Simulation summary

[DFT-r2SCAN] La4Sn3GeO14 (R-3m), (10-11) surface (remark: may be polar): surface energy = 1.27 J/m²
[DFT-r2SCAN] KNi2In9 (P6/mmm), (10-11) surface, no spin: surface energy = 0.56 J/m²